Calculated properties

We ran hybrid DFT (HSE06) on ZrHf3Si3Ge (space group Pm) (remark: doubtful: it includes the strain energy of another functional's geometry) and found that its formation energy is -0.87 eV per atom.